With SOGGA11, we obtain for rhombohedral CuNi2TeO6 (R3) a mean density of states in a window of roughly ±0.4 eV centred on E_F of 0.694 states/eV per atom, a degree of spin polarisation around E_F of 1.57 % and a max. atomic spin moment m_s of 1.445 Bohr magnetons.
Calculations on a rhombohedral Y3C2(11-20) slab (R-3m) (slab thickness = 5.4 Å) with GGA-PBEsol yield a mean density of states in a window of roughly ±0.2 eV centred on E_F of 0.437 states/eV per atom.
With r²SCAN+SOC, we obtain for the neutral point defect v_Ba in rhombohedral BaLaTe2 (R3m) (28-atom supercell) a mean density of states in a window of roughly ±0.4 eV centred on E_F of 0.530 states/eV per atom.
With rMS-RPBEl, we obtain for the point defect Se_S (site 2 of 3) in monoclinic As2S5 (C2/c) (1 of 20 replaced) (remark: doubtful: it includes the strain energy of another functional's geometry) a ΔE_sub of -0.08 eV.
With MS-B86bl, we obtain for an orthorhombic TiPdP(001) slab (Pnma) (slab thickness = 10.9 Å) a mean density of states in a window of roughly ±0.2 eV centred on E_F of 0.815 states/eV per atom.
Calculations on tetragonal LaPdMnGe2 (I-4m2) with GGA-PBEsol yield a lowest zone-centre optic mode frequency (negative when imaginary) of 76.04 cm-1.
Calculations on orthorhombic PtPdGe2 (Pmn21) with r²SCAN yield an enthalpy of formation of -0.46 eV/atom.
With GGA-PBEsol, we obtain for the (110) surface of HfTiCoIn (P4mm) (6.3 Å film) a mean nearest-neighbor separation of 2.603 Å, a vertical distance between the film's topmost and bottommost nuclei of 4.491 Å and a minimum atomic pair distance r_min of 2.388 Å.